First-principles data

r2SCAN on r2SCAN+rVV10 geometries gives an O atom (in C4O4W; bonded to C; one of 4 alike) of the adsorbed product of the step W(CO)5* → W(CO)4* + CO* (earlier: W(CO)6 dissociates at its bond to CO) on bare Pt(111) surface (coverage 0.94 per nm²) (remark: the program warned about the relaxation's electronic state; the product may have lower forms) a net Bader charge of the oxygen atom in the ground state of -1.12 e, a Bader charge on O in the core-hole state, including the charge of the hole of -0.72 e, a Bader electrons gained by the adsorbate upon core-hole creation (overestimates the charge transfer) of 0.83 and a range of initial-state O 1s core-level shifts among like atoms (max − min) of 0.39 eV.
r2SCAN on r2SCAN+rVV10 geometries gives a surface O atom (bonded to H and 2 Al; donating an H bond to O; 0.2 Å below the adsorbate-free surface's top heavy atom) beside reacted EtOH (split into C2H5O (on Al) and H (on O)) on bare a-Al2O3 (coverage 0.90 per nm²) (remark: one small patch, and a learned potential made the glass; other products may be lower) a net Bader charge of the oxygen atom in the ground state of -1.54 e and a Bader charge on O in the core-hole state, including the charge of the hole of -0.89 e.
r²SCAN predicts that the Y_Hf–H_i complex in HfZrO4 (No. 7) (polar orthorhombic phase, Hf and Zr in alternate (001) planes, charge 0, atom: O with 1 H at 0.98 Å, 1 Hf at 2.13 Å, 1 Zr at 2.31 Å and 1 Y at 2.34 Å, 1.0 Å from the defect) has a net Bader charge on O in the ground state of -1.36 e and a defect-induced change in the Bader charge on oxygen of -0.04 e.
r²SCAN gives Ti on Hf's site next to Y on Hf's site in monoclinic HfO2 (P21/c) (charge -1, atom: O with 1 Ti at 1.82 Å, 1 Hf at 2.15 Å and 1 Y at 2.24 Å, 1.8 Å from the defect) a net Bader charge on O in the ground state of -1.21 e and a defect-induced change in the Bader charge on oxygen of 0.08 e.